According to rev-vdW-DF2, the reaction cyclo[C(CC)CHCHC(CH2)CHCH]* + O* → cyclo[C(CC)CHCHC(CH)CHCH]* + OH* on Ru(0001) (remark: not checked against measurements) has a ΔrE for separately adsorbed species of 0.73 eV.
At the rev-vdW-DF2//r²SCAN+rVV10 level, the reaction O-H* + HfI4 → O-HfI3* + HI at a full inhibitor layer of butylphosphonic acid (bound by BuPO3H2 + OH* → PC4H10O3* + H2O; 3.4 per nm²), less one molecule per cell, on amorphous SiO2 with 4.1 OH per nm² (1.45 nm² cell) (remark: not checked against measurements; one patch of a glass that a learned potential made; the separated products may be too high; the slab has a lower form) shows a reaction energy from the separated reactants to the separated products of -0.48 eV.
According to optB88-vdW//rev-vdW-DF2, scission of surface-bound Mo(C2H4)I3 into surface-bound MoI3 and C2H4 on Mo(110) (remark: this method puts whole depositions too far uphill; a bond is so stretched that an adsorbate may be little more than its pieces) has a ΔrE for separately adsorbed species of -0.28 eV.
At the r²SCAN+rVV10//rev-vdW-DF2 level, the reaction Si(CH3)(OC(CF3)(CHC(CF3)(O)))* → hfac* + SiCH3* on Ir(111) (hfac: hexafluoroacetylacetonate) (remark: not checked against measurements) shows a ΔrE for separately adsorbed species of 0.23 eV.
At the RPBE//r²SCAN+rVV10 level, the etch step *WO2 + *Cl → WO2Cl(g) (the W is an adatom, and takes Cl from the terrace) on W(110) with 5.3×10¹⁴ cm⁻² Cl adsorbed on the terrace (cell area 1.13 nm²) (remark: not checked against measurements) shows an energy change of the surface reaction up to the adsorbed products, without desorption of 0.00 eV and a reaction energy to the most stable adsorbed product state found of -0.47 eV.
At the rev-vdW-DF2//r²SCAN+rVV10 level, the reaction [C6H4N3]* + Mo(CO)6 → [C6H4N3]Mo(CO)5* + CO at a full inhibitor layer of benzotriazole (bound by benzotriazole + OH* → C6H4N3* + H2O; 3.6 per nm²), less one molecule per cell, on non-crystalline Al2O3 with 7.2 surface OH groups per square nanometer (supercell area of 1.11 nm²) (remark: not checked against measurements; one patch of a glass that a learned potential made; the slab has a lower form) shows an energy change of reaction from isolated reactants to adsorbed products of -0.02 eV and a reaction energy from the separated reactants to the separated products of 0.15 eV.
According to ωB97M-V//r²SCAN+rVV10, the reaction N-H* + PH3 → N-PH2* + H2 on amorphous Si3N4 with 4.3 NH2 and 4.3 NH per nm² (1.16 nm² cell) (remark: not checked against measurements; its edge-sharing tetrahedra may be unusually reactive; one patch of a glass that a learned potential made; the slab has a lower form) has an energy change of reaction from isolated reactants to adsorbed products of 0.18 eV, a reaction energy from the separated reactants to the separated products of 0.29 eV and a reaction energy for desorption of the gaseous product of 0.11 eV.
At the HSE06-D3(BJ)//r²SCAN+rVV10 level, the reaction O-H* + Hf(NMe2)4 → O-Hf(NMe2)3* + HNMe2 (first ligand exchange) on hydroxylated (001) surface of monoclinic ZrO2, bearing 7.5 bridging OH groups per square nanometre (surface supercell of 1.07 nm²) (remark: not checked against measurements) shows a reaction energy from separated reactants to separated products of -2.50 eV, a reaction energy at the most stable site found, from separated reactants to separated products of -2.99 eV, a reaction energy from separated reactants to adsorbed products, before desorption of -3.01 eV and an energy cost of desorbing the gaseous product from the surface of 0.52 eV.